Calculated properties

MS-PBEl run on NiCuAl3 (No. 156) (remark: doubtful: it includes the strain energy of another functional's geometry) finished: E_form = -0.45 eV/atom
SevenNet-0 (machine-learned potential) run on ordered MnNi6In0.5Ga0.5 (No. 139) finished: E_form = -0.11 eV/atom
MACE-MPA-0 (machine-learned potential) run on GdScSb (No. 129) finished: E_form = -0.88 eV/atom
LAK run on Rb2PdI6 (No. 87) (remark: doubtful: it includes the strain energy of another functional's geometry) finished: E_form = -1.06 eV/atom
PET-OMat-S (machine-learned potential) run on Cu4Hg2Si2S4TeSe3 (P1) finished: E_form = -0.30 eV/atom
DFT (PBEsol) run on Cu2SnTe3 (No. 9) finished: E_form = -0.10 eV/atom [expt.: Cu2SnTe3 (phase not stated): formation enthalpy -118.7 kJ/mol, or -0.205 eV/atom (298 K, EMF)]
TM run on wurtz-stannite AgCd2GaSe4 (Pmn21) (remark: doubtful: it includes the strain energy of another functional's geometry) finished: E_form = -0.44 eV/atom
DFT (r2SCAN) run on KAs2 (No. 12) finished: E_form = -0.46 eV/atom [expt.: KAs2 (phase not stated): formation enthalpy -127.2 kJ/mol (298 K)]
DFT (PBEsol) run on Zr4Cu3AuIn4 (No. 215) finished: E_form = -0.34 eV/atom
BEEF-vdW run on ordered Y4Te0.5Se0.5S4 (No. 2) (remark: doubtful: it includes the strain energy of another functional's geometry) finished: E_form = -2.00 eV/atom
DFT (PBEsol) run on MgYPd (No. 62) finished: E_form = -0.67 eV/atom
PET-OMat-S (machine-learned potential) run on Ba6Mg2In (Fmmm) finished: E_form = -0.13 eV/atom
hybrid DFT (HSE06) run on MgLu2TiO6 (No. 14) finished: E_form = -3.40 eV/atom
DFT (PBEsol) run on Sc6FeCoAg4 (Amm2) finished: E_form = -0.27 eV/atom
MACE-MPA-0 (machine-learned potential) run on Ir2CoAl (No. 156) finished: E_form = -0.18 eV/atom
DFT-LDA run on Ca5ZnPb3 (No. 193) (remark: doubtful: it includes the strain energy of another functional's geometry) finished: E_form = -0.54 eV/atom
MACE-MPA-0 (machine-learned potential) run on Ti6AlAs2 (No. 189) finished: E_form = -0.62 eV/atom
SCAN+rVV10 run on Ti2Ta2Pt4Al3Cu5 (No. 42) (remark: doubtful: it includes the strain energy of another functional's geometry) finished: E_form = -0.53 eV/atom
rev-vdW-DF2 run on Sc2TeSeCl2 (No. 15) finished: E_form = -1.83 eV/atom
DFT (r2SCAN) run on HfSn2SiO8 (No. 71) finished: E_form = -2.48 eV/atom
DFT (r2SCAN) run on Cd2CoAs2O8 (No. 2) (remark: doubtful: it includes the strain energy of another functional's geometry) finished: E_form = -1.39 eV/atom
r2SCAN+SOC run on Ba9Ga4 (No. 87) (remark: doubtful: it includes the strain energy of another functional's geometry) finished: E_form = -0.28 eV/atom
PET-OMAD-S (machine-learned potential) run on VWPd4 (No. 123) finished: E_form = -0.18 eV/atom
SevenNet-l3i5 (machine-learned potential) run on Sc2InSi2 (No. 127) finished: E_form = -0.59 eV/atom